Task: estimate the r2SCAN+rVV10 result for H₂O adsorbed on the bare (111) facet of Au (non-dissociative adsorption, θ = 0.86 nm⁻²) (remark: the real surface's reconstruction is left out).
Answer: deformation energy of the surface 0.00 eV, deformation energy of the adsorbate 0.00 eV, interaction energy of the deformed adsorbate and surface -0.33 eV, nonlocal dispersion term of the adsorption energy -0.13 eV, zero-point energy change on adsorption 0.05 eV and highest harmonic wavenumber of the adsorbate 3832 cm-1

Task: estimate the r2SCAN+rVV10 result for GaEt3 adsorbed on Si0.5Ge0.5(100)-(2×1), with one Cl on each dimer atom (non-dissociative adsorption, θ = 0.82 nm⁻²) (remark: one random arrangement of the alloy; at best metastable, as a reacted form is lower in r2SCAN+rVV10).
Answer: deformation energy of the surface 0.02 eV, deformation energy of the adsorbate 0.04 eV, interaction energy of the deformed adsorbate and surface -0.62 eV and nonlocal dispersion term of the adsorption energy -0.39 eV

Q: What does r2SCAN+rVV10 give for atomic O adsorbed on α-cristobalite SiO2(101) with 2.4 OSiMe3 and 2.4 OH per nm² (coverage 0.61 per nm²) (remark: distant slab atoms move, so it may depend on the cell's size; one of several forms of this termination; at best metastable, as a reacted form is lower in r2SCAN+rVV10; a bond of the surface opens)?
A: The deformation energy of the surface is 3.47 eV, the interaction energy of the deformed adsorbate and surface is -4.96 eV, the nonlocal dispersion term of the adsorption energy is -0.08 eV, the zero-point energy change on adsorption is 0.10 eV and the highest harmonic wavenumber of the adsorbate is 945 cm-1.

Q: What does r2SCAN+rVV10 give for trifluoroacetylacetone (enol) adsorbed on bare NiSi(010), in the setting Pnma, whose b is the shortest axis (non-dissociative adsorption, θ = 0.89 nm⁻²) (remark: the thin slab distorts; the surface is metastable, as it has a lower form)?
A: The deformation energy of the surface is 0.47 eV, the deformation energy of the adsorbate is 3.37 eV, the interaction energy of the deformed adsorbate and surface is -6.72 eV and the nonlocal dispersion term of the adsorption energy is -0.67 eV.

Task: estimate the r2SCAN+rVV10 result for Ru(EtCp)2 adsorbed on W(110), with half a layer of O in threefold hollows (2×1) (non-dissociative adsorption, θ = 0.88 nm⁻²).
Answer: deformation energy of the surface 0.03 eV, deformation energy of the adsorbate 0.08 eV, interaction energy of the deformed adsorbate and surface -1.12 eV and nonlocal dispersion term of the adsorption energy -0.81 eV

Q: What does r2SCAN+rVV10 give for TaCl₅ on bare TiO₂ anatase (101) (non-dissociative adsorption, θ = 0.86 nm⁻²)?
A: The deformation energy of the surface is 1.27 eV, the deformation energy of the adsorbate is 1.39 eV, the interaction energy of the deformed adsorbate and surface is -4.79 eV, the nonlocal dispersion term of the adsorption energy is -0.61 eV, the zero-point energy change on adsorption is 0.02 eV and the highest harmonic wavenumber of the adsorbate is 382 cm-1.

Task: estimate the r2SCAN+rVV10 result for SiMe3(NMe2) adsorbed on bare Co(0001) (coverage 1.19 per nm², intact).
Answer: deformation energy of the surface 0.29 eV, deformation energy of the adsorbate 0.25 eV, interaction energy of the deformed adsorbate and surface -1.60 eV and nonlocal dispersion term of the adsorption energy -0.66 eV

Task: estimate the r2SCAN+rVV10 result for NH₂ on O-terminated TiN(111), with a full O layer occupying the next N layer's sites (non-dissociative adsorption, θ = 1.08 nm⁻²) (remark: an idealized termination; a bond of the surface opens).
Answer: deformation energy of the surface 1.66 eV, deformation energy of the adsorbate 0.05 eV, interaction energy of the deformed adsorbate and surface -4.54 eV, nonlocal dispersion term of the adsorption energy 0.01 eV, zero-point energy change on adsorption 0.13 eV and highest harmonic wavenumber of the adsorbate 3622 cm-1